{"compound": "orthorhombic Cd4STe2Se", "space_group": "Pmm2", "method": "LDA", "direction-averaged hole mass mh (harmonic mean) [m_0]": 0.119, "polycrystalline shear modulus in the Voigt-Reuss-Hill approximation [GPa]": 15.57, "Young's modulus (Voigt–Reuss–Hill average) [GPa]": 42.55, "frequency of the highest optical mode at Γ in the computed cell [1/cm]": 266.1, "mixing energy relative to Cd4SSe3 and Cd4STe3 in the Pmm2 structure [meV/atom]": 11.50, "isotropic Poisson ratio (VRH)": 0.367}
{"compound": "rhombohedral GaLuO3", "space_group": "R3c", "method": "GGA-PBEsol", "remark": "doubtful", "direction-averaged hole mass mh (harmonic mean) [m_0]": 7.274}
{"compound": "orthorhombic CsKAg2O2", "space_group": "Immm", "method": "GGA-PBEsol", "remark": "doubtful", "direction-averaged hole mass mh (harmonic mean) [m_0]": 3.095}
{"compound": "InAlS3", "space_group": "R32", "method": "GGA-PBEsol", "direction-averaged hole mass mh (harmonic mean) [m_0]": 0.650}